Formula	Symmetry	Method	Volume [Å³/atom]
MgCu4In	F-43m	r²SCAN+SOC	14.2